Computed values

Formula  Symmetry  Case  Method  Ionization potential (IP) [eV]
SnHfS<sub>3</sub>(010) surface  Pnma  3.7 Å slab  LDA  6.39